First-principles data

gas-phase dissociation Mo(CO)3(CNMe)⁻ → Mo(CO)3⁻ + CNMe, CNMe: methyl isocyanide
functional: ωB97M-V//ωB97X-D3(BJ)
remark: not checked against measurements
dissociation energy at 0 K: 1.63 eV

GaAs (F-43m) with Ge on 3.7% of the Ga sites (8.1×10²⁰ cm⁻³), periodic array of neutral dopants, at the undoped r2SCAN lattice, no spin-orbit coupling
functional: r2SCAN
remark: not checked against measurements; its carriers are neither clearly free nor bound
shift of the valence band edge on doping (aligned at the host's cores): -0.039 eV
spectral weight kept by the valence band edge: 99 %
share of the valence band edge on Ge: 0.6 %

dinickel silicide [Pnma, no. 62], interstitial H atom, another low site, H next to 3 Ni and 2 Si, 1.58 Å from the nearest ideal Ni site
functional: r2SCAN
remark: rough, from a coarse k-mesh
relaxation volume: 3.5 Å³

gas-phase dissociative ionization e⁻ + CuCp(PMe3) → Cu(PMe3)⁺ + Cp + 2 e⁻
functional: PBE0-D3(BJ)//ωB97X-D3(BJ)
remark: not checked against measurements
thermochemical threshold energy at 0 K: 8.68 eV

amorphous SiO2 with 4.1 OH groups/nm², C atom (in a molecule with no bond to the surface; bonded to 3 H and S) of intact adsorbed MeSO3H, coverage 0.69 per nm²
functional: HSE06 ΔSCF on r2SCAN+rVV10 geometries
remark: not checked against measurements; one small patch, and a learned potential made the glass; the surface is metastable, as it has a lower form
core-level C 1s binding-energy shift (relative to C bonded to 3 H and S in gaseous MeSO3H): -1.21 eV

lanthanum and tungsten co-doped HfO2, antipolar orthorhombic phase (Pbca), at 6.25% and 3.12% of cation sites, respectively, stress-free, one quasi-random Hf29La2WO64 cell
functional: HSE06 on r2SCAN+rVV10 geometries
remark: not checked against measurements
calculated band gap (counting any defect levels): 3.9 eV

surface-hydroxylated (0001) α-Al2O3 (areal density of bridging OH = 15.3 nm⁻²), surface O atom (bonded to 2 Al, and to Mo of the adsorbate; level with the adsorbate-free surface's top heavy atom; one of 3 alike) beside the adsorbed product of the step O-H* + (O)2MoF4* → (O)3MoF3* + HF (earlier: MoF6 binds at O-H and loses F as HF, then the grafted group loses F as HF to another O-H), coverage 0.73 per nm²
functional: r2SCAN on r2SCAN+rVV10 geometries
remark: the product may have lower forms
Bader charge of O (ground state): -1.24 e
Bader charge of O (with the core hole, counting its charge): -0.80 e
range of the initial-state O 1s shifts over the like atoms (highest less lowest): 0.42 eV

splitting of surface-bound SiHCl3 into surface-bound SiCl3 and H on the Co/Si-terminated (100) face of CoSi already carrying 7.7 adsorbed oxygen atoms per square nanometer, 1.17 nm² cell
functional: harmonic transition-state theory on r2SCAN+rVV10//rev-vdW-DF2
remark: the same calculation in rev-vdW-DF2 missed its lab check on clean surfaces' barriers; the layer has a lower arrangement that the search missed; the surface itself rearranges; the energy of spin polarization is rev-vdW-DF2's; counts from the reactant's rearranged layer; the barrier may be too low, as DFT didn't follow the whole path; the slab's lower magnetic state isn't used
log10 of the reaction probability per collision from the gas (300 °C, if the layer doesn't block it): 0.0

monoclinic HfO2 [P21/c], interstitial F next to interstitial H, charge -1, spin 1/2, about C1 symmetry, nucleus: Hf with 7 O at 2.05 to 2.22 Å, 3.39 Å from the atom with the most spin
functional: HSE06
remark: hardly checked against measurements for such a metal; this charge is never the stable one; the orbital term is left out, and may be large; the isotropic part lacks core polarization
isotropic ¹⁷⁷Hf hyperfine coupling a: 18.8 MHz
axial ¹⁷⁷Hf hyperfine coupling b (A∥ = a + 2b): -0.79 MHz

non-crystalline In–Ga–Zn oxide with [In]:[Ga]:[Zn] = 1:1:2, O atom (bonded to 1 In, 1 Ga and 1 Zn at 1.83 to 2.03 Å), defect-free, quenched sample 6
functional: LAK on r2SCAN geometries
remark: such values missed their lab check; a learned potential made the glass
quadrupole coupling C_Q of ¹⁷O: 4.73 MHz

gas-phase dissociation Mo(CO)4(PMe3) → Mo(CO)3(PMe3) + CO
functional: B2GP-PLYP-D3(BJ)//ωB97X-D3(BJ)
remark: not checked against measurements
bond dissociation energy at 0 K: 1.75 eV

gaseous VO2Br, name: bromodioxovanadium
functional: binary-encounter-Bethe (BEB) theory on Hartree-Fock orbitals with an ωB97M-V threshold
remark: not checked against measurements; Hartree-Fock's electronic state may differ from DFT's
peak total electron-impact ionization cross section: 9.00 Å²
electron energy at the peak of the ionization cross section: 82 eV